First-principles data

LC-ωPBE-D3(BJ)/SMD//B3LYP-D4 run on aqueous cleavage of the Si-O bond of SiF3-OPO(OH)2 (a cluster model of phosphosilicate glass) by water (helped by H3PO4), 3 further explicit waters, etchant at 1 mol/L, associative path (remark: this method missed its lab check) finished: Gibbs free energy of the product complex relative to the separated reactants at 25 °C = -30.4 kJ/mol
LC-ωPBE-D3(BJ)/SMD//B3LYP-D4 run on the aqueous cleavage of the Si-N bond of Si(OSiH3)(NH2)2-NHSiH3 (a cluster model of silicon oxynitride) by water, 3 further explicit waters, in pure water, associative path (remark: this method missed its lab check) finished: Gibbs free energy of the product complex relative to the separated reactants at 25 °C = -37.8 kJ/mol
ωB97M-V/C-PCM//B3LYP-D4 run on OH⁻-induced rupture of the Si–Si bond in the model SiGe cluster Si(GeH3)2(OH)-SiH3 in water, 3 further explicit waters, etchant at 1 mol/L, associative path (remark: this method missed its lab check) finished: Gibbs free energy of the product complex relative to the separated reactants at 25 °C = -106.2 kJ/mol
ωB97M-V/C-PCM//B3LYP-D4 run on Si-Si bond-breaking attack of OH⁻(aq) on the SiH2(OH)-SiH2F cluster model of silicon, 3 further explicit waters, etchant at 1 mol/L, associative path (remark: this method missed its lab check) finished: Gibbs free energy of the product complex relative to the separated reactants at 25 °C = -105.4 kJ/mol
ωB97M-V/C-PCM//B3LYP-D4 run on Si-Si bond-breaking attack of OH⁻(aq) on the Si(OH)2F-SiH3 cluster model of silicon, 3 further explicit waters, etchant at 1 mol/L, associative path (remark: this method missed its lab check) finished: Gibbs free energy of the product complex relative to the separated reactants at 25 °C = -136.8 kJ/mol
ωB97M-V/SMD//B3LYP-D4 run on reaction in which H2O2 in water oxidizes the germanium–silicon bond of the SiGe model cluster Ge(SiH3)F2-SiH3, 3 further explicit waters, etchant at 1 mol/L, multistep oxidation (remark: this method missed its lab check; a structure keeps a stray imaginary mode) finished: Gibbs free energy of the product complex relative to the separated reactants at 25 °C = -433.5 kJ/mol
ωB97M-V/C-PCM//B3LYP-D4 run on the aqueous cleavage of the Si-F bond of Si(OH)2F-F by acid hydrolysis with H3O⁺, 3 further explicit waters, etchant at 1 mol/L, associative path (remark: this method missed its lab check; probably too high, as the hydronium must stay beside the bond) finished: Gibbs free energy of the product complex relative to the separated reactants at 25 °C = 69.8 kJ/mol
ωB97M-V/C-PCM//B3LYP-D4 run on Ge–N bond breaking by HF2⁻(aq) in the Ge(OH)3-NH2 cluster model of an oxidized Ge nitride surface, 3 further explicit waters, etchant at 1 mol/L, associative path (remark: this method missed its lab check) finished: Gibbs free energy of the product complex relative to the separated reactants at 25 °C = -19.5 kJ/mol
LC-ωPBE-D3(BJ)/SMD//B3LYP-D4 run on the aqueous cleavage of the Si-Ge bond of SiF3-GeH3 (a cluster model of SiGe) by OH⁻, 3 further explicit waters, etchant at 1 mol/L, associative path (remark: this method missed its lab check) finished: Gibbs free energy of the product complex relative to the separated reactants at 25 °C = -158.6 kJ/mol
ωB97M-V/SMD//B3LYP-D4 run on Si-Si bond-breaking attack of OH⁻(aq) on the Si(SiH3)(OH)2-SiH3 cluster model of silicon, 3 further explicit waters, etchant at 1 mol/L, associative path (remark: this method missed its lab check) finished: Gibbs free energy of the product complex relative to the separated reactants at 25 °C = -125.6 kJ/mol
LC-ωPBE-D3(BJ)/SMD//B3LYP-D4 run on the aqueous cleavage of the Si-N bond of Si(NHSiH3)(NH2)2-NH2 (a cluster model of silicon nitride) by F⁻, 3 further explicit waters, etchant at 1 mol/L, associative path (remark: this method missed its lab check) finished: Gibbs free energy of the product complex relative to the separated reactants at 25 °C = 1.8 kJ/mol
DLPNO-CCSD(T)/CBS//B3LYP-D4 plus ωB97M-V/SMD solvation run on the aqueous cleavage of the Si-Si bond of Si(OH)3-SiH3 (a cluster model of silicon) by NH3, 3 further explicit waters, etchant at 1 mol/L, associative path (remark: this method missed its lab check) finished: Gibbs free energy of the product complex relative to the separated reactants at 25 °C = -62.9 kJ/mol